formula  symmetry  method  remark  result
InAl2P2Sb  Imm2  PET-OMat-S+D3(BJ) (machine-learned potential)  -  shear modulus (Hill average) 30.51 GPa; Young's modulus (Hill average) 79.44 GPa; Poisson's ratio (Hill average) 0.302; Vickers hardness (empirical estimate) 4.607 GPa; longitudinal speed of sound in a polycrystal 5.177 km/s; transverse speed of sound in a polycrystal 2.759 km/s
ordered Na1.75Li0.25S  Pm, No. 6  MACE-MPA-0+D3(BJ) (machine-learned potential)  -  shear modulus (Hill average) 18.92 GPa; Young's modulus (Hill average) 48.05 GPa; highest zone-centre vibration of the computed cell 322.2 cm⁻¹; energy of mixing from Li2S and Na2S in the Pnma structure -1.296 meV/atom; Poisson's ratio (Hill average) 0.270; longitudinal speed of sound in a polycrystal 5.335 km/s
Pd4Cu3  R3, No. 146  EAM (force field)  -  shear modulus (Hill average) 41.56 GPa; Young's modulus (Hill average) 114.8 GPa; elastic constant C11 236.5 GPa; elastic constant C12 131.9 GPa; elastic constant C13 115.1 GPa; elastic constant C33 251.7 GPa
CoAgSn4  P4/mmm, No. 123  PET-OMat-S (machine-learned potential)  -  shear modulus (Hill average) 17.52 GPa; Young's modulus (Hill average) 47.35 GPa; elastic constant C11 81.49 GPa; elastic constant C12 53.45 GPa; elastic constant C13 35.91 GPa; elastic constant C33 70.41 GPa
ScLiSTe  R-3m, No. 166  PET-OMat-S (machine-learned potential)  -  shear modulus (Hill average) 14.83 GPa; Young's modulus (Hill average) 40.24 GPa; elastic constant C11 64.07 GPa; elastic constant C12 43.41 GPa; elastic constant C13 32.77 GPa; elastic constant C33 75.62 GPa
ordered BaMg0.5Cd1.5Sb2  C222, No. 21  HSE  -  shear modulus (Hill average) 14.45 GPa; Young's modulus (Hill average) 38.40 GPa; highest zone-centre vibration of the computed cell 227.2 cm⁻¹; energy of mixing from BaMg2Sb2 and BaCd2Sb2 in the I4/mmm structure -4.653 meV/atom; Poisson's ratio (Hill average) 0.329; longitudinal speed of sound in a polycrystal 3.069 km/s
InSnSb2  R-3m, No. 166  PET-OMat-S (machine-learned potential)  -  shear modulus (Hill average) 16.59 GPa; Young's modulus (Hill average) 45.06 GPa; elastic constant C11 75.48 GPa; elastic constant C12 33.83 GPa; elastic constant C13 48.27 GPa; elastic constant C33 63.50 GPa
Al3PAs2  P3m1, No. 156  GFN1-xTB (tight binding)  -  shear modulus (Hill average) 31.05 GPa; Young's modulus (Hill average) 80.89 GPa; elastic constant C11 117.8 GPa; elastic constant C12 47.86 GPa; elastic constant C13 39.34 GPa; elastic constant C33 125.9 GPa
ZnSc2GeO6  P-3m1  rVV10  -  shear modulus (Hill average) 22.04 GPa; Young's modulus (Hill average) 61.76 GPa; elastic constant C11 167.8 GPa; elastic constant C12 144.2 GPa; elastic constant C13 69.91 GPa; elastic constant C33 106.3 GPa
Cu2CdSnS2Se2  Fmm2, No. 42  PET-OMat-S (machine-learned potential)  -  shear modulus (Hill average) 21.62 GPa; Young's modulus (Hill average) 57.61 GPa; Poisson's ratio (Hill average) 0.332; longitudinal speed of sound in a polycrystal 4.094 km/s; transverse speed of sound in a polycrystal 2.052 km/s; elastic Debye temperature 239.4 K
CdHg4Se2STe2  Cm  GGA-PBEsol  -  shear modulus (Hill average) 14.26 GPa; Young's modulus (Hill average) 38.91 GPa; highest zone-centre vibration of the computed cell 244.7 cm⁻¹; energy of mixing from CdHg4Se3Te2 and CdHg4S3Te2 in the Cm structure 2.463 meV/atom; Poisson's ratio (Hill average) 0.365; longitudinal speed of sound in a polycrystal 2.988 km/s
SrH4O2BrCl  Cm, No. 8  GGA-PBEsol  -  shear modulus (Hill average) 4.39 GPa; Young's modulus (Hill average) 11.85 GPa; highest zone-centre vibration of the computed cell 3430 cm⁻¹; Poisson's ratio (Hill average) 0.350
ordered AuSI0.75Br0.25  P1, No. 1  PET-MAD-S 1.6+D3(BJ) (machine-learned potential)  -  shear modulus (Hill average) 12.30 GPa; Young's modulus (Hill average) 31.22 GPa; highest zone-centre vibration of the computed cell 405.6 cm⁻¹; energy of mixing from AuSBr and AuSI in the P-1 structure 0.267 meV/atom; Poisson's ratio (Hill average) 0.269; longitudinal speed of sound in a polycrystal 2.389 km/s
Fe5SiAs  P4/mmm, No. 123  MACE-MPA-0 (machine-learned potential)  doubtful: it relaxed to a cell whose proportions differ from the given one's by over 8%  shear modulus (Hill average) 55.44 GPa; Young's modulus (Hill average) 147.4 GPa; elastic constant C11 232.6 GPa; elastic constant C12 72.02 GPa; elastic constant C13 126.9 GPa; elastic constant C33 180.2 GPa
Al4AsSb3  Amm2  PET-MAD-S 1.6 (machine-learned potential)  -  shear modulus (Hill average) 29.12 GPa; Young's modulus (Hill average) 74.06 GPa; Poisson's ratio (Hill average) 0.272; Vickers hardness (empirical estimate) 4.397 GPa; longitudinal speed of sound in a polycrystal 4.767 km/s; transverse speed of sound in a polycrystal 2.669 km/s
ZrRuAl2  F-43m, No. 216  PET-OMAD-S (machine-learned potential)  -  shear modulus (Hill average) 34.23 GPa; Young's modulus (Hill average) 95.31 GPa; elastic constant C11 159.5 GPa; elastic constant C12 141.2 GPa; elastic constant C44 75.83 GPa; Poisson's ratio (Hill average) 0.392
Ag2B  P6_3/mmc, No. 194  PET-OMat-S (machine-learned potential)  -  shear modulus (Hill average) 35.93 GPa; Young's modulus (Hill average) 96.06 GPa; elastic constant C11 127.4 GPa; elastic constant C12 70.73 GPa; elastic constant C13 83.27 GPa; elastic constant C33 167.7 GPa
Ta2RhSi2  P4/mbm, No. 127  PET-OMat-S (machine-learned potential)  doubtful: it relaxed to a cell whose proportions differ from the given one's by over 8%  shear modulus (Hill average) 100.1 GPa; Young's modulus (Hill average) 256.4 GPa; elastic constant C11 351.3 GPa; elastic constant C12 134.5 GPa; elastic constant C13 152.0 GPa; elastic constant C33 215.9 GPa
Zr2In  I4/mmm, No. 139  PET-OMAD-S (machine-learned potential)  -  shear modulus (Hill average) 32.11 GPa; Young's modulus (Hill average) 86.37 GPa; elastic constant C11 147.5 GPa; elastic constant C12 46.62 GPa; elastic constant C13 76.98 GPa; elastic constant C33 144.6 GPa
LaAuS2  Pnnm  GGA-PBEsol  -  shear modulus (Hill average) 18.57 GPa; Young's modulus (Hill average) 49.83 GPa; Poisson's ratio (Hill average) 0.342; longitudinal speed of sound in a polycrystal 3.375 km/s; transverse speed of sound in a polycrystal 1.654 km/s
Au2AgZn  C2/m, No. 12  SevenNet-0 (machine-learned potential)  doubtful: it relaxed to a cell whose proportions differ from the given one's by over 8%  shear modulus (Hill average) 10.79 GPa; Young's modulus (Hill average) 31.26 GPa; Poisson's ratio (Hill average) 0.448; longitudinal speed of sound in a polycrystal 2.898 km/s; transverse speed of sound in a polycrystal 0.890 km/s; elastic Debye temperature 116.8 K
ScIrRh6  Fm-3m, No. 225  PET-MAD-S 1.6 (machine-learned potential)  -  shear modulus (Hill average) 131.6 GPa; Young's modulus (Hill average) 333.2 GPa; elastic constant C11 361.7 GPa; elastic constant C12 174.8 GPa; elastic constant C44 165.6 GPa; Poisson's ratio (Hill average) 0.266
Ta2WCN2  Amm2, No. 38  PET-MAD-S 1.6 (machine-learned potential)  -  shear modulus (Hill average) 206.3 GPa; Young's modulus (Hill average) 498.7 GPa; Poisson's ratio (Hill average) 0.209; longitudinal speed of sound in a polycrystal 6.084 km/s; transverse speed of sound in a polycrystal 3.690 km/s; elastic Debye temperature 550.9 K
Ge3Si6C  Cm, No. 8  MACE-MPA-0 (machine-learned potential)  -  shear modulus (Hill average) 41.77 GPa; Young's modulus (Hill average) 106.0 GPa; Poisson's ratio (Hill average) 0.269; Vickers hardness (empirical estimate) 6.307 GPa; longitudinal speed of sound in a polycrystal 6.154 km/s; transverse speed of sound in a polycrystal 3.458 km/s